RPBE predicts that a single carbon atom on the (111) face of nickel has a shortest interatomic distance to Ni at the equilibrium adsorption site (lowest in energy) of 1.77 angstrom, a perpendicular height over the clean surface's highest atom, in the most favorable site of 0.99 angstrom, a Bader charge in the most favourable adsorption site of -0.57 e, a magnitude of the Hirshfeld atomic spin population N↑ − N↓ of the adatom at the minimum-energy site of 0.03 Bohr magnetons and an energy of the hcp hollow relative to the fcc hollow of -0.056 eV.